Simulation summary

CaMnCl4, 2D form; HSE06; EA: 2.84 eV
cubic LiZrPdAl in F-43m, Hf dopant on a Zr site, substituted fraction x = 1/8; WC (remark: doubtful: it includes the strain energy of another functional's geometry); ΔE_sub: 0.13 eV